Calculated properties

According to DD-PBE0 on HSE06 geometries, O-site N neighboring O-site N in baddeleyite (ZrO2) (charge +2, spin 1, on the O site with 3 Zr at a mean 2.09 Å and the O site with 3 Zr at a mean 2.09 Å, about C1 symmetry, nucleus: Zr with 5 O at 2.03 to 2.17 Å and 2 N at 2.23 to 2.38 Å, 2.23 Å from the atom with the most spin) (remark: the ground state is unsure; the isotropic part lacks core polarization) has a ⁹¹Zr dipolar hyperfine term T (A∥ = a_iso + 2T) of -5.06 MHz.
At the DD-r²SCAN level, B-site Mn in cubic BN (net spin 4 μB at charge 0 and 5 μB at charge -1) shows a ΔQ (0/-1) of 0.62 amu^½ Å and a maximum atomic displacement between charge states 0 and -1 of 0.10 angstrom.
At the r²SCAN+rVV10//rev-vdW-DF2 level, the surface reaction H2O2(ads) → 2 OH(ads) on Rh(111) with 1.9 preadsorbed Cp ligands per nm² (1.57 nm² cell) (remark: the same calculation in rev-vdW-DF2 missed its lab check on clean surfaces' barriers; the slab's lower magnetic state isn't used; the clean surface's value is doubtful; the clean surface's cell may differ in width) shows a ΔE_a,app (covered − clean), with gas-phase reference states of -0.03 eV.
At the r²SCAN+rVV10 level, isolated V atom on substrate-free 1T-PtS2 single layer with a cross-layer S vacancy pair on nearest-neighbour top and bottom sites (remark: this method missed its lab check; the empty opening is metastable; a lower state that displaces an atom of the sheet isn't counted) shows an adsorption energy at the most stable site, relative to the isolated atom (positive = bound) of 5.00 eV and a formation energy at the most stable site, referenced to bulk V of -0.08 eV.